Simulation summary

r²SCAN+U predicts that NiAsO3 [P-31m] (element: Li) has an average binding energy per Li atom in the voids of 2.66 eV, an average open-circuit voltage (OCV) for Li insertion of 2.66 V, a volume increase of the Li-filled structure relative to the unfilled host of 18.1 % and an energy of the Li-filled structure relative to competing phases of 100 meV/atom. DFT-HSE06 predicts that BaTa2O6 [Pmma] (element: Li) has an average binding energy per Li atom in the voids of 0.04 eV, an average open-circuit voltage (OCV) for Li insertion of 0.04 V, a volume increase of the Li-filled structure relative to the unfilled host of 3.4 % and a calculated energy gap E$_{g}$ of the lithium-filled host of 0.00 eV. HSE06+D3 predicts that SnHgCuAgSe$_{4}$ [I$\bar{4}$] (element: Li) has an average binding energy per Li atom in the voids of 1.60 eV, an average open-circuit voltage (OCV) for Li insertion of 1.60 V, a volume increase of the Li-filled structure relative to the unfilled host of 19.4 % and a calculated energy gap E$_{g}$ of the lithium-filled host of 1.40 eV. DFT-HSE06 predicts that Sc$_{2}$Mo$_{3}$O$_{12}$ (scandium(III) molybdate) [Pbcn] (element: Li) has an average binding energy per Li atom in the voids of 1.18 eV, an average open-circuit voltage (OCV) for Li insertion of 1.18 V, a volume increase of the Li-filled structure relative to the unfilled host of -2.1 % and a calculated energy gap E$_{g}$ of the lithium-filled host of 1.33 eV. DFT-HSE06 gives wakefieldite (yttrium vanadate) (element: Li) an average binding energy per Li atom in the voids of 1.64 eV, an average open-circuit voltage (OCV) for Li insertion of 1.64 V, a volume increase of the Li-filled structure relative to the unfilled host of 5.1 %, an energy of the Li-filled structure relative to competing phases of 62 meV/atom and a calculated energy gap E$_{g}$ of the lithium-filled host of 3.07 eV.